Simulation summary

Crystal & Space group & Functional & Result & lab value \\
\hline
InSbO4 & P2/c & HSE & calculated band gap 2.9 eV & - \\
Y2S3 & Fddd & r²SCAN & calculated least direct gap 2.26 eV & Y2S3 (monoclinic, P21/m): band gap 2.58 eV \\
PrY15Mo16O48 & Cm & r2SCAN+U & bulk modulus 186 GPa & - \\
K2GeAs2 & Ibam & r2SCAN+rVV10 & density 3.31 g/cm³; energy above competing phases -25 meV/atom; cohesive energy 2.92 eV/atom & - \\